Calculations on tetragonal PdLa2BaO5 [P4/mbm] with DFT-HSE06 yield a calculated band gap of 4.27 eV.
Calculations on Cu2InGaS4 [I-42m] with r2SCAN+rVV10 yield a calculated band gap of 0.60 eV.
With DFT-HSE06, we obtain for tetragonal CdMgPbO4 [P4122] a calculated band gap of 2.11 eV.
Calculations on monoclinic SnSe2 (tin(IV) selenide) [P21/c] with r2SCAN+rVV10 yield a net moment of 0.00 μB/atom.
With r2SCAN+rVV10, we obtain for orthorhombic YBaLiTe3 [Cmcm] a density of 5.31 g/cm³, an energy above competing phases of -19 meV/atom and a cohesive energy of 4.35 eV/atom.
Calculations on tetragonal Ta3Si (110) [P42/n] with the study of adsorption in HSE06 (starting from r2SCAN's structures) yield an adsorption energy of H by HSE06 of -1.068 eV.
Calculations on the (001) face of triclinic K2Mo2O7 (potassium dimolybdate) [P-1] with DFT-r2SCAN yield a surface energy of 0.25 J/m2.
Calculations on rhombohedral ScGdO2 [R-3m] with DFT-r2SCAN yield a volume of 12.8 Å³/atom.
With DFT-r2SCAN, we obtain for Hf3ZrN4 [R-3m] a calculated band gap of 0.00 eV.
With DFT-r2SCAN, we obtain for monoclinic VHfO4 [C2/m] an energy of formation of -3.16 eV/atom.
Calculations on orthorhombic Ni2MgP (201) [Pnma] (no spin) with DFT-r2SCAN yield a surface energy of 1.43 J/m2.
Calculations on Tb6C3Se2 [C2/m] with DFT-r2SCAN yield a density of 8.00 g/cm³, an energy above competing phases of -7 meV/atom and a states at Fermi level of 0.32 per eV per atom.
Calculations on orthorhombic BaNa5I7 [Cmcm] with r2SCAN+rVV10 yield an energy of formation of -1.61 eV/atom.
With r2SCAN+rVV10, we obtain for orthorhombic Ni3Dy4Ge [Pmm2] an energy of formation of -0.57 eV/atom.
With r2SCAN+rVV10, we obtain for trigonal ScCuTeS [P3m1] a net moment of 0.00 μB/atom.
Calculations on Sr4Ga3Ge [Pmm2] with r2SCAN+rVV10 yield a volume of 30.1 Å³/atom.
Calculations on tetragonal Cu2SeBr [I-42d] with HSE06+D3 yield a volume of 21.1 Å³/atom.
With r2SCAN+rVV10, we obtain for Ho5SbTe5 [C2/m] (remark: 4f moments left out) a net moment of 0.00 μB/atom.
Calculations on monoclinic Ba3Ge2S7 [P21/c] with DFT-HSE06 yield a calculated least direct gap of 3.65 eV and a calculated band gap with spin-orbit coupling of 3.50 eV.
Calculations on LaYSe3 [Pnma] with DFT-r2SCAN yield a volume of 26.6 Å³/atom.
Calculations on chalcopyrite cadmium silicon arsenide [I-42d] with G₀W₀@r2SCAN yield a calculated excess of the least direct gap over the band gap by G0W0, before the exciton of 0.00 eV.
Calculations on hexagonal Al6MnSi2 [P-62m] with DFT-r2SCAN yield a bulk modulus of 92 GPa.
With r2SCAN+rVV10, we obtain for orthorhombic LaTeCl [Pnma] a shear modulus of 31 GPa and a Young's modulus of 80 GPa.
With DFT-r2SCAN, we obtain for ferroelectric lithium tantalate an elongation of the equilibrium shape of 1.03.